Simulation summary

Within r²SCAN, a hydroxyl's H at interstitial H (charge -1; with two electrons trapped on metals) in amorphous InGaZnO4 of low density (4.75 g/cm³) (remark: such values missed their lab check, which had only other elements; a learned potential made the glass; some sites may ionize in a larger cell; some sites include a lasting rearrangement of the glass; most sites are probably less stable than at charge +1) is found to have a size of the quadrupole coupling C_Q of ²H (mean over the 5 sites where its O is bonded to 1 In, 1 Ga and 1 Zn) of 0.284 MHz, an absolute ²H quadrupole coupling constant C_Q, averaged over the 6 sites where the attached O is coordinated by 1 In and 1 Zn of 0.257 MHz and an absolute ²H quadrupole coupling constant C_Q, averaged over the 3 sites where the attached O is coordinated by 1 In and 2 Zn of 0.289 MHz.